{"compound": "model 3 of the SiO2/Si(001) interface", "system": "Si vacancy (charge 0; 0.6 Å into the Si from the interface; nearest its centre are Si at 1.8 Å, O at 1.9 Å and O at 1.9 Å) in a stack", "method": "PBEsol on HSE06 geometries", "remark": "atoms' shifts narrowly missed their lab check; one small model of the interface; includes a wider rearrangement of the stack; atoms move off their sites", "initial-state Si 2p core-electron binding energy shift (ΔCEBE) induced by the defect on one atom lying 3.1 Å from its centre, the higher in value of 2 classes at that radius [eV]": 0.21, "initial-state O 1s XPS shift produced by the defect at a single atomic site 3.4 Å from its center [eV]": 0.10, "initial-state Si 2p XPS shift produced by the defect at a single atomic site 3.6 Å from its center [eV]": -0.22, "initial-state O 1s XPS shift produced by the defect at a single atomic site 3.6 Å from its center [eV]": 0.09, "initial-state O 1s XPS shift produced by the defect at a single atomic site 3.7 Å from its center [eV]": 0.10, "initial-state Si 2p XPS shift produced by the defect at a single atomic site 3.7 Å from its center [eV]": 0.00}